Calculated properties

DFT (r2SCAN) run on SrBeUN3 (P21/m) finished: sizes of spin moments (with spin-orbit coupling, U) = 0.82 μB
r2SCAN+rVV10 run on Ce5SrP6 (C2/m) finished: resistivity times mean free path along worst axis = 72.1 ×10⁻¹⁶ Ω m², spin polarisation of current = -27 %
r2SCAN+rVV10 shifted to the HSE06 gap run on ordered Bi2Te0.5S2.5 (C2/m) finished: refractive index at 589 nm (along b) = 3.70, refractive index at 589 nm (at 6° from c) = 3.74, refractive index at 589 nm (nearly perpendicular to the bc plane) = 4.20
r2SCAN+U shifted to the HSE06 gap run on MnMgF4 (C2/c) finished: refractive index at 589 nm (along c) = 1.46, refractive index at 589 nm (along b) = 1.46, refractive index at 589 nm (perpendicular to the bc plane) = 1.47 [measured: MnMgF4 (phase not stated): refractive index 1.42 (at 589 nm, middle principal value), refractive index 1.452 (at 589 nm, greatest principal value)]
DFT (r2SCAN) run on ZnRuP (Pnma) finished: interband ε2 (3 eV) = 16, interband ε2 (5 eV) = 11
hybrid DFT (HSE06) run on U2RbO6 (Imma) finished: calculated band gap = 2.87 eV
hybrid DFT (HSE06) run on CuBiGdO4 (I4mm) finished: calculated least direct gap = 2.59 eV, calculated band gap with spin-orbit coupling = 2.44 eV
r2SCAN+rVV10 run on Cu3La4Sb8 (P-4m2) finished: wavelength (dip in reflectance) = 690 nm, reflectance (dip in reflectance) = 42 %